DFT results

Within PBEsol, TaMoRh₂ (P4/mmm, tetragonal) (superlattice with 2/2 periodicity) is found to have a volume of 14.8 Å³/atom.